Calculated properties

The reaction H2(g) + C2H5* → H* + C2H6(g) (exchange with a surface group; the molecule's H atom bonds to the surface group's C atom, and the rest of the molecule stays on the surface) at a surface Ga atom on otherwise clean GaN(11-20) (a neighbouring N bears H, 1.14 nm² cell) was studied in rev-vdW-DF2//r2SCAN+rVV10 (remark: not checked against measurements), where its adsorption energy before reaction (negative if bound) equals -0.12 eV, its reaction energy (from the separated reactants to the separated products) equals 0.25 eV, its reaction energy (from the separated reactants to the separated products, at the best site found) equals -0.26 eV and its reaction energy (from the separated reactants to the adsorbed products, before desorption) equals -0.07 eV.
The reaction Ta(NMe2)5 → Ta(NMe2)4* + NMe2* (dissociative adsorption) on bare α-quartz SiO2(0001), closed by siloxane bridges (1.44 nm² cell) was studied in HSE06-D3(BJ)//r2SCAN+rVV10 (remark: not checked against measurements), where its adsorption energy before reaction (negative if bound) equals -0.85 eV.
The etch step HF(g) → F (on 3 Ti) + H (on 3 Ti) (HF breaking its H-F bond) on adsorbate-free TiN(111) ending in a top layer of Ti (0.93 nm² cell) was studied in RPBE//r2SCAN+rVV10 (remark: not checked against measurements; its electronic state is in doubt; r2SCAN+rVV10's magnetism here may be an artefact), where its adsorption energy before reaction (negative if bound) equals -0.19 eV and its reaction energy (from the separated reactants to the product) equals -3.06 eV.
The reaction Si2H6(g) → SiH3* + SiH3* (dissociative adsorption; the two halves go to the two atoms of one dimer) at whichever two nearby dimer atoms give the lowest path (bare Ge and bare Ge) on clean Ge(001)-2×1, strained by −3.0% in its plane (2.41 nm² cell) was studied in rev-vdW-DF2//r2SCAN+rVV10 (remark: not checked against measurements), where its adsorption energy before reaction (negative if bound) equals -0.45 eV and its reaction energy (from the separated reactants to the product) equals -1.57 eV.
The etch step Br2(g) → Br (held as an anion, near the surface but with no covalent bond to it) + Br (on a further Si and its neighbour Si), with the surface's Si-Si parted (the first reaction of Br2 near the Si-Si dimer bond of (*Si)2(*SiH)SiBr) on silicon (100) surface in the 2×1 reconstruction with one hydrogen atom at each end of every dimer (1.18 nm² cell) was studied in HSE06-D3(BJ)//r2SCAN+rVV10 with a ωB97M-V cluster correction (remark: not checked against measurements), where its adsorption energy before reaction (negative if bound) equals -0.27 eV and its reaction energy (from the separated reactants to the product) equals 0.11 eV.
Within RPBE//r2SCAN+rVV10, the reaction H2Se(g) → SeH* + H* (dissociative adsorption; SeH goes to the In atom and H to the P atom) at two bonded surface atoms (bare In and bare P) on clean InP(110) surface (1.47 nm² cell) (remark: not checked against measurements) is found to have an adsorption energy before reaction (negative if bound) of -0.34 eV and a reaction energy (from the separated reactants to the product) of -0.81 eV.
Within r2SCAN+rVV10, the etch step (*N)2SiF2 + HCl(g) → (*N)SiClF2 + *NH (HCl breaking the Si-N back bond; once the site has reacted with 1 HF; the site also has a dative bond to *NH2) on β-Si3N4(0001) with 6.0 OH and 6.0 NH per nm² (1.50 nm² cell) (remark: not checked against measurements; a proton is already shared or passed in the adsorbed state; other bonds change too; the surface is metastable, as it has a lower form) is found to have an adsorption energy before reaction (negative if bound) of -0.67 eV.
The etch step *Ta + *OH + HBr(g) → *Ta-Br + H2O(g) (HBr turning OH into H2O) on amorphous Ta2O5 with a surface OH concentration of 4.7 × 10¹⁴ cm⁻² (at a site with one Ta that starts bonded to O at 1.86, O at 1.90, O at 1.93, O at 1.97, O at 2.16 and O at 2.17 Å, 1.27 nm² cell) was studied in RPBE//r2SCAN+rVV10 (remark: not checked against measurements; one patch of a glass that a learned potential made; the surface is metastable, as it has a lower form), where its adsorption energy before reaction (negative if bound) equals 0.07 eV, its reaction energy (from the separated reactants to the separated products) equals -0.31 eV, its reaction energy (from the separated reactants to the separated products, at the best site found) equals -0.42 eV and its reaction energy (from the separated reactants to the adsorbed products, before desorption) equals -0.14 eV.
Within rev-vdW-DF2//r2SCAN+rVV10, the reaction O-H* + TiBr4 → O-TiBr3* + HBr (first ligand exchange) on OH-terminated anatase TiO2(001) with 4.7 terminal OH groups per nm² (1.28 nm² cell) (remark: not checked against measurements; other bonds change too) is found to have an adsorption energy before reaction (negative if bound) of -0.65 eV.
Within RPBE//r2SCAN+rVV10, the etch step (*NH)2(*O)SiF + HF(g) → (*NH)(*O)SiF2 + *NH2 (HF breaking the Si-N back bond) on amorphous Si2N2O with 1.7 NH2, 3.4 OH and 3.4 NH per nm² (at the Si that starts bonded to F at 1.59, O at 1.64, N at 1.69 and N at 1.71 Å, whose 1.71 Å bond breaks, 1.18 nm² cell) (remark: not checked against measurements; one patch of a glass that a learned potential made; one site of one small amorphous model; the surface is metastable, as it has a lower form) is found to have an adsorption energy before reaction (negative if bound) of -0.57 eV.
Within rev-vdW-DF2//r2SCAN+rVV10, the reaction O-AlMe(OiPr)* + H2O → O-Al(OH)(OiPr)* + CH4 (co-reactant's ligand exchange; following O-H* + AlMe2(OiPr) → O-AlMe(OiPr)* + CH4; the grafted Al is bonded to two O and one OH of the surface) on hydroxylated monoclinic HfO2(001), with 7.6 bridging OH per nm² (1.06 nm² cell) (remark: not checked against measurements) is found to have an adsorption energy before reaction (negative if bound) of -0.98 eV, a reaction energy (from the separated reactants to the separated products) of -1.51 eV, a reaction energy (from the separated reactants to the adsorbed products, before desorption) of -1.76 eV and a desorption energy of the gaseous product of 0.25 eV.
Within ωB97M-V//r2SCAN+rVV10, the ligand transfer F* + SiCl4 → Cl* + SiFCl3, which hands Cl to the added Ga atom (originally bonded to 6 F) on GaF3(01-12) with a single extra GaF3 formula unit (2.01 nm² cell) (remark: not checked against measurements) is found to have an adsorption energy before reaction (negative if bound) of -0.67 eV, a reaction energy (from the separated reactants to the adsorbed products, before desorption) of -0.30 eV and a reaction energy (from the separated reactants to the separated products, in the surface's lowest form found) of -0.88 eV.
Within RPBE//r2SCAN+rVV10, the reaction H2(g) + Cl* → H* + HCl(g) (exchange with a surface group; the molecule's H atom bonds to the surface group's Cl atom, and the rest of the molecule stays on the surface) at a surface Al atom on otherwise clean (110)-oriented AlAs surface (a neighbouring As bears H, 1.36 nm² cell) (remark: not checked against measurements) is found to have an adsorption energy before reaction (negative if bound) of 0.05 eV and a reaction energy (from the separated reactants to the separated products) of 1.31 eV.
Within HSE06-D3(BJ)//r2SCAN+rVV10, the reaction GeH4(g) → GeH3* + H* (dissociative adsorption; GeH3 goes to the N atom and H to the Al atom) at two bonded surface atoms (bare Al and bare N) on clean AlN(10-10) surface (1.23 nm² cell) (remark: not checked against measurements) is found to have an adsorption energy before reaction (negative if bound) of -0.68 eV, a reaction energy (from the separated reactants to the product) of -2.25 eV and a reaction energy (from the separated reactants to the product, at the best site found) of -2.53 eV.
Within rev-vdW-DF2//r2SCAN+rVV10, the reaction O-H* + Ta(NMe2)5 → O-Ta(NMe2)4* + HNMe2 (first ligand exchange) on wurtzite-phase ZnO(10-10) carrying 3.0 terminal OH/nm², 3.0 bridging OH/nm² and 3.0 H2O/nm² (1.34 nm² cell) (remark: not checked against measurements) is found to have an adsorption energy before reaction (negative if bound) of -0.68 eV, a reaction energy (from the separated reactants to the separated products) of -0.20 eV, a reaction energy (from the separated reactants to the separated products, at the best site found) of -1.28 eV, a reaction energy (from the separated reactants to the adsorbed products, before desorption) of -0.95 eV and a desorption energy of the gaseous product of 0.75 eV.
The reaction C2H2(g) → C2H2* (addition to dangling bonds; one C atom bonds to each site) at the two atoms of one dimer (bare C and bare C) on otherwise H-covered diamond(001)-2×1 (1.01 nm² cell) was studied in RPBE//r2SCAN+rVV10 (remark: not checked against measurements), where its adsorption energy before reaction (negative if bound) equals 0.01 eV and its reaction energy (from the separated reactants to the product) equals -2.89 eV.